[r2SCAN+rVV10] clean Mo(110), C atom (bonded to 2 H and 2 C; one of 2 alike) of intact adsorbed Ru(EtCp)2, adsorption density 0.89 nm⁻² (remark: partly dissociated, with a bond stretched by over 18%): internuclear distance of the carbon-hydrogen bond = 1.10 angstrom, shortest C–C bond = 1.50 angstrom, C-C bond length (max) = 1.52 angstrom, vertical distance above the highest heavy atom of the adsorbate-free surface = 3.8 angstrom